Calculated properties

formula  symmetry  system  theory  remark  ⁹¹Zr dipolar hyperfine term T (A∥ = a_iso + 2T) [MHz]
HfZrO4  Pc  interstitial N, polar orthorhombic phase, Hf and Zr in alternate (001) planes, charge 0, spin 1/2, about C1 symmetry, nucleus: Zr with 7 O at 2.02 to 2.25 Å and 1 N at 2.89 Å, 2.89 Å from the atom with the most spin  hybrid DFT (HSE06)  the isotropic part lacks core polarization  -1.70
monoclinic ZrO2  P21/c  Ti on Zr's site, charge +1, spin 1/2, about C1 symmetry, nucleus: Zr with 7 O at 2.04 to 2.26 Å, 2.26 Å from the atom with the most spin  hybrid DFT (HSE06)  hardly checked against measurements for such a metal; a lower, rearranged state exists; the isotropic part lacks core polarization  0.49